| Formula | System | Theory | Remark | Bond dissociation energy at 0 K [eV] |
|---|---|---|---|---|
| gas-phase dissociation GaF3(SMe2) → GaF3 + Me2S | - | CCSD(T)//ωB97X-D3(BJ) | not checked against measurements | 1.32 |
| the gas-phase dissociation InCl2(hmds) → InCl2 + hmds | hmds: bis(trimethylsilyl)amido | PBE0-D3(BJ)//ωB97X-D3(BJ) | not checked against measurements | 3.18 |
| the gas-phase dissociation Nb(O)HEt2 → NbHEt2 + O | - | ωB97M-V//ωB97X-D3(BJ) | not checked against measurements | 7.64 |
| gas-phase dissociation BBr3(NHMe2) → BBr2(NHMe2) + Br | - | B2GP-PLYP-D3(BJ)//ωB97X-D3(BJ) | not checked against measurements | 4.10 |
| isolated THF adduct MoCl5(thf) with one Cl atom split off to give MoCl4(thf) | thf: tetrahydrofuran | r2SCAN-D4//ωB97X-D3(BJ) | not checked against measurements | 2.10 |
| gas-phase dissociation LaCl2(OEt) → LaCl2 + OEt | - | PBE0-D3(BJ)//ωB97X-D3(BJ) | not checked against measurements; a structure keeps a stray imaginary mode | 4.76 |
| the gas-phase dissociation AlMe2(NC4H8) → AlMe2 + NC4H8 | ligand: pyrrolidino | B2GP-PLYP-D3(BJ)//ωB97X-D3(BJ) | not checked against measurements | 4.05 |
| the gas-phase dissociation Sb(NCO)3 → Sb(NCO)2 + NCO | - | PBE0-D3(BJ)//ωB97X-D3(BJ) | not checked against measurements | 3.35 |
| gas-phase dissociation NbCl5(PMe3) → NbCl4(PMe3) + Cl | - | ωB97M-V//ωB97X-D3(BJ) | not checked against measurements | 2.82 |
| the gas-phase dissociation Y(NH2)(NEtMe)2 → Y(NH2)(NEtMe) + NEtMe | - | B2GP-PLYP-D3(BJ)//ωB97X-D3(BJ) | not checked against measurements | 3.60 |
| gas-phase dissociation BMe3(thf) → BMe2(thf) + CH3 | thf: tetrahydrofuran | CCSD(T)//ωB97X-D3(BJ) | not checked against measurements | 4.23 |
| the gas-phase dissociation Te(NHMe)(NEtMe) → Te(NHMe) + NEtMe | - | B2GP-PLYP-D3(BJ)//ωB97X-D3(BJ) | not checked against measurements | 1.79 |